Q: What does DFT (r2SCAN) give for cassiterite (SnO2) (-1% biaxial strain parallel to (110))?
A: The ΔE vs. the undeformed cell is 4.274 meV atom⁻¹ and the average in-plane stress (σxx + σyy)/2 (tensile > 0) is -5.789 GPa.

Q: What does DFT (PBEsol) give for Mo1 O9 W2 [Cmmm] (+2% biaxial strain parallel to (001), zero out-of-plane strain)?
A: The ΔE vs. the undeformed cell is 15.97 meV atom⁻¹ and the average in-plane stress (σxx + σyy)/2 (tensile > 0) is 8.579 GPa.

Task: estimate the PBE+D3(BJ) result for 1T-HfSe2 [P-3m1] (-3% biaxial strain in the (0001) plane).
Answer: ΔE vs. the undeformed cell 20.91 meV atom⁻¹ and average in-plane stress (σxx + σyy)/2 (tensile > 0) -4.216 GPa

Q: What does PBE+D3(BJ) give for Mo3 S8 W1 [Pmm2] (+1.5% biaxial strain parallel to (010))?
A: The ΔE vs. the undeformed cell is 6.457 meV atom⁻¹ and the average in-plane stress (σxx + σyy)/2 (tensile > 0) is 4.088 GPa.

Q: What does PBE+D3(BJ) give for Ge1 S2 Se2 Sn1 [Pm] (+0.8% strain applied along the [001] axis)?
A: The ΔE vs. the undeformed cell is 0.486 meV atom⁻¹ and the uniaxial normal stress (compression negative) is 0.863 GPa.

Task: estimate the MACE-MPA-0 (machine-learned potential) result for O6 Si2 Sn1 [C222] (-1.5% biaxial strain parallel to (100)).
Answer: ΔE vs. the undeformed cell 2.924 meV atom⁻¹ and average in-plane stress (σxx + σyy)/2 (tensile > 0) -1.903 GPa

Q: What does DFT (PBE) give for Ge2 Si1 Sn1 [P3m1] (-3% strain applied along the [1-100] axis)?
A: The ΔE vs. the undeformed cell is 6.972 meV atom⁻¹ and the uniaxial normal stress (compression negative) is -2.808 GPa.

Task: estimate the PET-OMAD-S (machine-learned potential) result for Ge1 Li8 O6 [P63cm] (+3% strain applied along the [1-100] axis).
Answer: ΔE vs. the undeformed cell 3.036 meV atom⁻¹ and uniaxial normal stress (compression negative) 3.446 GPa

Q: What does MACE-MPA-0 (machine-learned potential) give for C1 N2 Nb2 Ta1 [P3m1] (+1% biaxial strain parallel to (0001))?
A: The ΔE vs. the undeformed cell is 4.614 meV atom⁻¹ and the average in-plane stress (σxx + σyy)/2 (tensile > 0) is 6.489 GPa.

Task: estimate the PET-MAD-S 1.6 (machine-learned potential) result for N5 Ti4 Zr1 [I4/m] (+1.2% strain applied along the [100] axis).
Answer: ΔE vs. the undeformed cell 1.744 meV atom⁻¹ and uniaxial normal stress (compression negative) 4.708 GPa

Q: What does rigid-ion Morse (force field) give for Sr2TiSnO6 [I4/m] (+3% uniaxial strain along [001]) (remark: doubtful)?
A: The ΔE vs. the undeformed cell is 6.200 meV atom⁻¹ and the uniaxial normal stress (compression negative) is 4.970 GPa.

Q: What does PET-OMat-S (machine-learned potential) give for Co1 Ir1 Ni2 Si4 [Pm] (+1.2% biaxial strain parallel to (001))?
A: The ΔE vs. the undeformed cell is 3.197 meV atom⁻¹ and the average in-plane stress (σxx + σyy)/2 (tensile > 0) is 3.342 GPa.

Task: estimate the MACE-MPA-0 (machine-learned potential) result for Pb5 S3 Te2 [R-3m] (-0.8% biaxial strain parallel to (0001)).
Answer: ΔE vs. the undeformed cell 0.730 meV atom⁻¹ and average in-plane stress (σxx + σyy)/2 (tensile > 0) -0.479 GPa

Q: What does PET-MAD-S 1.6 (machine-learned potential) give for Mo2 N5 Zr3 [R-3m] (-1.5% biaxial strain parallel to (0001), zero out-of-plane strain)?
A: The ΔE vs. the undeformed cell is 9.335 meV atom⁻¹ and the average in-plane stress (σxx + σyy)/2 (tensile > 0) is -9.030 GPa.

Task: estimate the PET-OMat-S (machine-learned potential) result for C2 Si1 W1 [P3m1] (+2.25% shear, axes [11-20] and [0001]).
Answer: ΔE vs. the undeformed cell 0.870 meV atom⁻¹ and σ_shear 0.955 GPa

Task: estimate the PET-OMat-S+D3(BJ) (machine-learned potential) result for Al1 In1 N4 Sc2 [C2/m] (+1.5% shear, axes [100] and [010]).
Answer: ΔE vs. the undeformed cell 0.712 meV atom⁻¹ and σ_shear 1.412 GPa